Simulation summary

Compound & System & Functional & Remark & Mean F-Zn ICOHP for added fluorine bonded to 2 Zn [eV] & Mean fluorine–zinc bond order (ICOBI) for added fluorine bound to 2 Zn \\
\hline
hydroxylated wurtzite ZnO(0001) carrying 5.6 μ-OH per nm², after 7.4 HF per nm² were adsorbed & 1.08 nm² supercell & r2SCAN+rVV10 & a rebuilt layer, which a real surface needn't reach; from a provisional projection; the polar slab has an unscreened field & -1.15 & 0.13 \\